zinc(II) oxide (ZnO), substitutional gold on the zinc site, charge 0, spin 1/2, about Cs symmetry, nucleus: Zn with 4 O at 1.95 to 2.02 Å, 2.97 Å from the atom with the most spin, mean of 2 alike | PBEsol on HSE06 geometries | eQV_zz/h (⁶⁷Zn) 9.74 MHz | local spin population from Voronoi analysis 0.011 electrons
monoclinic IGZO (InGaZnO4) (#10), substitutional nitrogen on the oxygen site next to substitutional fluorine on the oxygen site, Ga and Zn ordered in rows, charge +1, spin 1/2, on the O site with 2 Ga and 2 Zn at a mean 2.03 Å and the O site with 3 In and 1 Zn at a mean 2.12 Å, about Cs symmetry, nucleus: Zn with 4 O at 1.94 to 2.02 Å, 2.57 Å from the atom with the most spin | PBEsol on HSE06 geometries | eQV_zz/h (⁶⁷Zn) 8.75 MHz | local spin population from Voronoi analysis 0.025 electrons